First-principles data

[r²SCAN+rVV10] Mg1 Zr2 (space group R-3m), (01-15) surface: surface energy = 1.53 J/m2
[an optimally tuned hybrid (PBE-based, with a spin-orbit correction)] Zn3Ti2O7 (space group Cmc21): computed excess of the least direct gap over the band gap, by the optimally tuned hybrid = 0.05 eV
[r2SCAN] Ag3 O1 (space group P-31m), (0001) surface: surface energy = 0.95 J/m2
[HSE06] MgZrN2 (space group I41/amd): computed least direct gap = 1.59 eV